crystal, system, theory, remark, "hole-capture cross section of the -1 charge state at room temperature, direct multiphonon process [cm²]"
hexagonal GaN, "silicon incorporated on the gallium sublattice complexed with a vacancy on the gallium sublattice (Si_Ga–V_Ga), net spin 2 μB at charge 0 and 1 μB at charge -1", r2SCAN + one-dimensional multiphonon theory with HSE06 coupling, "the spin is unsure; other routes probably dominate; such values missed their lab check badly, and real capture can be far faster", 1.2e-16